{"compound": "bare Cu(111)", "system": "RuO4 adsorbed on a full inhibitor layer of hexanethiol (bound by HexSH → C6H13S* + ½ H2; 6.1 per nm²), less one molecule per cell,, 1.48 nm² cell", "method": "r2SCAN+rVV10", "shortest distance from the molecule's O to the surface's Cu [Å]": 1.91, "height of the precursor's Ru above the undisturbed layer's top heavy atom [Å]": -6.6, "net Bader charge of the adsorbed molecule [e]": -1.52}